Calculated properties

Cd3Zn2STe4 [#160] was studied in DFT-PBEsol, where its heat of formation equals -0.38 eV/atom.
Ti2S3 [#148] (uniaxially strained by +3% along [11-20]) was studied in WC, where its electronic DOS in a window of about ±0.2 eV centered on the Fermi energy equals 0.665 states/eV per atom.